Formula, Functional, Remark, Molybdenum-bromine distance in the activated complex (bond being broken) [Å], r(Br···H) of the newly forming bond in the transition structure [Å], Magnitude of the imaginary frequency at the transition state in the rigid-slab approximation [cm^-1], net Bader charge of the adsorbate at the transition state [e], Zero-point energy correction to the forward activation energy [eV]
MoO2Br2_ads + H_ads → MoO2Br_ads + HBr_ads on mixed Mo/Si-terminated tetragonal MoSi2(110), rev-vdW-DF2, the saddle is mainly another motion than the bond's breaking, 4.29, 1.49, 410, -0.94, -0.03